Simulation summary

- Cu2ZnGe0.625Sn0.375S4 (I-42m), random alloy: DFT (r2SCAN) V/N 19.0 Å3/atom